Simulation summary

| Formula | Case | Method | Bader charge of Cu (ground state) [e] | Bader charge of Cu (with the core hole, counting its charge) [e] |
|---|---|---|---|---|
| bare Cu(111) | surface Cu atom (bonded to 9 Cu, and to Cl of the adsorbate; level with the adsorbate-free surface's top heavy atom; one of 2 alike) beside intact adsorbed SiCl3, coverage 1.14 per nm² | r2SCAN on r2SCAN+rVV10 geometries | 0.08 | 0.58 |